{"compound": "1T-RhTe2", "space_group": "P-3m1", "system": "(10-10) surface, 10.2 Å film", "method": "DFT (PBEsol)", "mean distance to the nearest neighbour [Å]": 2.572, "distance between the film's outermost nuclei [Å]": 8.508, "shortest distance between two atoms [Å]": 2.535}
{"compound": "MoW3Se8", "space_group": "Pm", "method": "PBE+D3(BJ)", "formation energy [eV per atom]": -0.48}
{"compound": "AlGa2InO6", "space_group": "R3", "system": "neutral lithium in an interstitial position, relative to the pure elements, supercell of 40 atoms", "method": "AM05", "remark": "doubtful: it includes the strain energy of another functional's geometry", "formation energy [eV]": 0.38}
{"compound": "PtHfS4", "space_group": "P2/m", "system": "2D form, 2-layer", "method": "PBE+D3(BJ)", "remark": "doubtful: the cells may differ in a second way, such as a distortion that only some of them made, so their differences needn't come from the stated change", "electron affinity [eV]": 5.10}